[B3LYP-D4/C-PCM with 12 explicit outer waters] [TaOF3(OH)2]²⁻ dianion in the aqueous phase, octahedral, S = 0: average tantalum–fluorine bond length = 2.039 Å, ⟨r(Ta–O_oxo)⟩ = 1.812 Å, average tantalum–hydroxide bond distance = 1.991 Å, number of hydrogen bonds donated to outer-sphere water molecules = 2, number of hydrogen bonds accepted from outer-sphere water molecules = 8